[transition-state theory on r2SCAN+rVV10] single Cu adatom on Ru(0001) covered by one pseudomorphic Ag layer (remark: not checked against measurements; the added element's arrangement is assumed; only a scale, as the barrier is under 3 kT): per-path rate constant for hopping in the lowest-barrier direction at 25 °C = 1.8e+11 s⁻¹, per-path rate constant for hopping in the lowest-barrier direction at 100 °C = 2.9e+11 s⁻¹, per-path rate constant for hopping in the lowest-barrier direction at 250 °C = 5e+11 s⁻¹, per-path rate constant for hopping in the lowest-barrier direction at 400 °C = 6.7e+11 s⁻¹
[CCSD(T)//ωB97X-D3(BJ)] gas-phase EI fragmentation pathway ZrF₃(OH) + e⁻ → [ZrF₃]⁺ + OH + 2e⁻ (remark: not checked against measurements): minimum energy thermochemically required for the reaction at 0 K = 13.53 eV
[rev-vdW-DF2//r2SCAN+rVV10] amorphous InGaZnO4 with 6.9 OH per nm², butanethiol adsorbed, 1.16 nm² cell (remark: not checked against measurements; one patch of a glass that a learned potential made; the slab has a lower form): molecular ΔE_ads (negative for binding) = -0.83 eV
[DD-PBE0] interstitial H in amorphous In-Ga oxide (In:Ga = 1:1), 180-atom sample no. 7 (remark: a learned potential made the glass; the activation energy is too high, to judge by measurements): minimax barrier for long-range diffusion starting at the lowest-energy site, charge state +1 = 1.75 eV
[r2SCAN] Si, arsenic at an interstitial site (Asᵢ), spin-polarized, total moment 0 μB at charge state +3 and 1 μB at charge state +2 (remark: the same atoms are lower as another defect; it has rearranged away from the named sites; one charge is never the lowest (negative U); the carrier changes its orbital on the way; one vibration describes it poorly; from an extrapolated curve; such barriers missed their lab check, and real ones can be far lower): classical barrier to hole trapping by the defect in charge state +2, from configuration-coordinate curves = 0.11 eV
[HSE06] oxygen vacancy in amorphous In₂O₃, number of atoms: 180, sample index: 6, Fermi level: CBM, reference: ½O₂ (remark: a learned potential made the glass; not checked against measurements; corrected for the glass's own relaxation): defect formation energy at the lowest-energy site, q = +2 = 1.22 eV
[HSE06] interstitial H near the interface of a-SiO₂ on a-InGaZnO₄ (interface model 2), 0.6 Å from interface 1 in a-InGaZnO₄, bonded to 1 O for q = +1 and to 1 In + 1 Zn for q = -1 (remark: one site in one model; one charge is only metastable; the glass itself may hold the carrier; includes a wider rearrangement of the stack; this method missed its lab check): +1/-1 CTL referenced to the VBM of amorphous InGaZnO₄ = 3.25 eV, thermodynamic transition level (+1/-1), energy below the conduction band minimum of amorphous InGaZnO₄ = -0.62 eV, +1/-1 CTL referenced to the VBM of amorphous SiO₂ = 4.71 eV, thermodynamic transition level (+1/-1), energy below the conduction band minimum of amorphous SiO₂ = 2.76 eV
[PBEsol] monoclinic (P21/c) ZrO₂ with Al on 12.5% and Ge on 6.25% of cation sites and compensating vacancies on 3.12% of O sites, zero stress, one Zr₂₆Al₄Ge₂O₆₂ special quasirandom structure (SQS) (remark: not checked against measurements; the polar phase is strongly distorted): E − E_Pca2_1 = -85.4 meV per formula unit
[harmonic transition-state theory on RPBE//rev-vdW-DF2] splitting of chemisorbed NbCl₂ into adsorbed NbCl and a chlorine adatom on Si-terminated NbSi₂(101̄2) (remark: the saddle has no imaginary mode on a rigid slab): log10 of the reverse rate constant in s⁻¹ at 300 °C, per site at unit coverages = 6.5
[PBEsol] β-Si₃N₄(0001) surface terminated with 6.0 NH₂ and 6.0 NH per nm², band of the rock of CH3 bonded to Si (mixed with the antisymmetric Si-C stretch of CH3 bonded to Si; the 2nd highest in wavenumber of 3 such; 2 modes per cell) at the reacting site after the step N-H* + SiMe2(NMe2)2 → N-SiMe2(NMe2)* + HNMe2, cell covering 1.5 square nanometres (remark: not checked against measurements; the product may have lower forms): out-of-plane IR intensity per cell = 9.9 km/mol
[r2SCAN-D4//PBE0-D3(BJ)] gas-phase reaction YCl3(NH2Me) → YCl3 + MeNH2 (remark: not checked against measurements): BDE at 298 K = 153.6 kJ/mol
[harmonic transition-state theory on rev-vdW-DF2] CNH₂* dissociation to NH₂* + C* over the Si-terminated C54-TiSi₂(111) slab (remark: this method missed its lab check on barriers): log10 of the forward rate coefficient in s⁻¹ at 200 °C = 7.9, log10 of the forward rate coefficient in s⁻¹ at 300 °C = 8.8, log10 of the forward rate coefficient in s⁻¹ at 400 °C = 9.5
[transition-state theory on r2SCAN+rVV10] hydroxylated α-cristobalite SiO₂(101) with 4.9 single silanols per nm², etch step (*CH2)(*O)2SiF + HCl(g) → (*O)2SiClF + *CH3 (HCl breaking the Si-C back bond; CH2 in place of one of the site's O neighbours), simulation cell with a 1.63 nm² cross-section parallel to the surface (remark: this method missed its lab check on barriers): log10 r (r in s⁻¹ per free site) from the gas phase at 1 Torr, 25 °C = -29.2, log10 r (r in s⁻¹ per free site) from the gas phase at 1 Torr, 250 °C = -15.6, log10 r (r in s⁻¹ per free site) from the gas phase at 1 Torr, 600 °C = -8.2, log10 k_ads→TS (s⁻¹) at 25 °C, adsorbed state as reactant = -26.9, log10 k_ads→TS (s⁻¹) at 250 °C, adsorbed state as reactant = -10.1, log10 k_ads→TS (s⁻¹) at 600 °C, adsorbed state as reactant = -1.2
[rev-vdW-DF2] MoBr4 adsorbed on Mo(110) precovered with 14.3 Zn per nm², 1.12 nm² cell: q_ads (Bader) = -1.06 e, ΔΦ (after minus before adsorption) = 0.33 eV, highest harmonic wavenumber of the adsorbate = 212 cm^-1
[HSE06 on r2SCAN geometries] SiGe (space group F-43m) doped with 8.7×10²⁰ cm⁻³ Sb occupying 3.7% of the Ge sublattice, ordered alloy, neutral dopants in a periodic supercell, undoped r2SCAN lattice parameters, without SOC (remark: this method missed its lab check): calculated Eg(doped) − Eg(undoped), taken between host-like band edges = -0.039 eV
[PBEsol] O-deficient, Gd-doped monoclinic HfO₂ (P21/c), 12.5% of cation sites holding Gd and 3.12% of O sites empty for charge neutrality, zero stress, one Hf₂₈Gd₄O₆₂ special quasirandom structure (SQS) (remark: not checked against measurements): direction-averaged optical permittivity = 4.84